First-principles data

compound  symmetry  case  method  remark  ¹⁷⁷Hf Fermi contact hyperfine interaction [MHz]  ¹⁷⁷Hf anisotropic hyperfine parameter b (A∥ = a + 2b) [MHz]
monoclinic hafnium oxide  No. 14  La_Hf–V_O pair, charge 0, spin 1/2, on the O site with 3 Hf at a mean 2.08 Å, about C1 symmetry, nucleus: Hf with 6 O at 2.06 to 2.17 Å, with the most spin  r2SCAN on HSE06 geometries  hardly checked against measurements for such a metal; the orbital term is left out, and may be large; the isotropic part lacks core polarization  164  11.9